Simulation summary

DFT-PBEsol gives Hf2AlSi2 (Immm) (+1.6% biaxial strain in the (010) plane) a lowest optical phonon at the zone centre (negative if imaginary) of 91.83 cm⁻¹.
DFT-HSE06 predicts that Rb2AuBr (Cmcm) has a lowest optical phonon at the zone centre (negative if imaginary) of 21.01 cm⁻¹.